Simulation summary

## β-Si3N4 [P63/m], Zn on Si's site, charge -1, spin 1/2, about Cs symmetry, nucleus: N with 2 Si at 1.74 Å and 1 Zn at 1.99 Å, with the most spin
HSE06 results
PAW-sphere p spin population of the atom: 0.492 electrons

## rock-salt MgO, vacancy on the O sublattice neighboring a vacancy on the O sublattice, charge +1, spin 1/2, about D2h symmetry, nucleus: O with 6 Mg at 2.09 to 2.13 Å, 2.09 Å from the atom with the most spin, mean of 8 alike
HSE06 results
PAW-sphere p spin population of the atom: 0.010 electrons

## hafnon (HfSiO4), vacancy on the O sublattice neighboring a vacancy on the O sublattice, charge +1, spin 1/2, about C2v symmetry, nucleus: O with 1 Si at 1.63 Å and 2 Hf at 2.03 to 2.28 Å, 5.48 Å from the atom with the most spin, mean of 2 alike
HSE06 results
PAW-sphere p spin population of the atom: 0.002 electrons

## low quartz (SiO2), C on the O site, charge +1, spin 1/2, about C1 symmetry, nucleus: O with 1 C at 1.38 Å and 1 Si at 1.67 Å, 1.38 Å from the atom with the most spin
HSE06 results
remark: this charge is never the stable one
PAW-sphere p spin population of the atom: 0.108 electrons

## wurtzite ZnO, Se on the O site, charge +1, spin 1/2, about C1 symmetry, nucleus: O with 4 Zn at 1.93 to 2.02 Å, 3.21 Å from the atom with the most spin
HSE06 results
PAW-sphere p spin population of the atom: 0.076 electrons

## baddeleyite-type HfO2, B on the Hf site, charge 0, spin 1/2, about C1 symmetry, nucleus: O with 3 Hf at 2.05 to 2.10 Å, 2.83 Å from the atom with the most spin
HSE06 results
PAW-sphere p spin population of the atom: 0.010 electrons

## ordered Hf0.5Zr0.5O2 [Pc, #7], Fe on the Hf site, polar orthorhombic phase, Hf and Zr in alternate (001) planes, charge -1, spin 5/2, about C1 symmetry, nucleus: O with 2 Zr at 2.10 to 2.23 Å, 1 Fe at 2.17 Å and 1 Hf at 2.24 Å, 2.17 Å from the atom with the most spin
HSE06 results
PAW-sphere p spin population of the atom: 0.064 electrons

## alpha-Al2O3 [R-3c], F on O's site next to interstitial H, charge +1, spin 1/2, about C1 symmetry, nucleus: O with 4 Al at 1.87 to 1.97 Å and 1 H at 2.06 Å, 2.06 Å from the atom with the most spin
HSE06 results
remark: this charge is never the stable one
PAW-sphere p spin population of the atom: 0.039 electrons

## hexagonal BN, vacancy on the B sublattice neighboring a H interstitial defect, at the measured lattice, charge 0, spin 1, about C2v symmetry, nucleus: N with 1 H at 1.02 Å and 2 B at 1.42 Å, 2.76 Å from the atom with the most spin
HSE06 results
PAW-sphere p spin population of the atom: 0.057 electrons

## alpha-GaN, O interstitial defect, charge -1, spin 1/2, about Cs symmetry, nucleus: N with 4 Ga at 1.91 to 2.00 Å, 2.55 Å from the atom with the most spin
HSE06 results
remark: this charge is never the stable one
PAW-sphere p spin population of the atom: 0.063 electrons

## cubic In2O3, Ga on the In site, charge +1, spin 1/2, on the In site with 6 O at a mean 2.18 Å, about C1 symmetry, nucleus: O with 4 In at 2.12 to 2.32 Å, 2.69 Å from the atom with the most spin
HSE06 results
PAW-sphere p spin population of the atom: 0.114 electrons

## rutile GeO2 [P42/mnm], vacancy of Ge, charge 0, spin 1, about Cs symmetry, nucleus: O with 3 Ge at 1.85 to 1.94 Å, 3.7 Å from the atom with the most spin, mean of 2 alike
HSE06 results
remark: a lower, rearranged state exists; the state is in doubt; the ground state is unsure
PAW-sphere p spin population of the atom: 0.010 electrons

## sinoite (Si2N2O), vacancy on the N sublattice neighboring a vacancy on the Si sublattice, charge +1, spin 1, about C1 symmetry, nucleus: O with 2 Si at 1.62 to 1.63 Å, 2.62 Å from the atom with the most spin
HSE06 results
PAW-sphere p spin population of the atom: 0.035 electrons

## indium gallium zinc oxide InGaZnO4 [P2/m, #10], Zn-on-In antisite defect, Ga and Zn ordered in rows, charge +1, spin 1, on the In site with 6 O at a mean 2.19 Å, about Cs symmetry, nucleus: O with 2 Zn at 2.06 to 2.09 Å and 2 In at 2.19 to 2.24 Å, with the most spin, mean of 2 alike
HSE06 results
PAW-sphere p spin population of the atom: 0.400 electrons

## rutile SnO2 [P42/mnm], Al on Sn's site, charge 0, spin 1/2, about C2v symmetry, nucleus: O with 1 Al at 2.12 Å and 2 Sn at 2.21 Å, with the most spin
HSE06 results
PAW-sphere p spin population of the atom: 0.700 electrons

## β-Ga2O3, Al on the Ga site neighboring interstitial O, charge -1, spin 1/2, on the Ga site with 6 O at a mean 2.00 Å, about C1 symmetry, nucleus: O with 1 Al at 1.81 Å and 2 Ga at 1.88 to 1.93 Å, 2.12 Å from the atom with the most spin
HSE06 results
remark: this charge is never the stable one
PAW-sphere p spin population of the atom: 0.153 electrons

## diamond cubic Si [Fd-3m, #227], Ge at a substitutional site neighboring N at a substitutional site, charge 0, spin 1/2, about C3v symmetry, nucleus: N with 3 Si at 1.84 Å, part of the defect, 3.09 Å from the atom with the most spin
HSE06 results
remark: sensitive to the k-mesh
PAW-sphere p spin population of the atom: 0.032 electrons

## anatase TiO2 [I41/amd], Al on Ti's site, charge +1, spin 1, about Cs symmetry, nucleus: Ti with 6 O at 1.85 to 2.28 Å, 2.06 Å from the atom with the most spin
HSE06 results
remark: a lower, rearranged state exists
PAW-sphere p spin population of the atom: -0.005 electrons
atomic d spin population ρ_d (PAW sphere): -0.036 electrons